Computed values

formula  symmetry  functional  minimum Ti–C interatomic distance [Å]  minimum Ti–As interatomic distance [Å]  minimum Ti–Te interatomic distance [Å]
Ti4C2AsTe  P-6m2  r2SCAN  2.18  2.61  2.81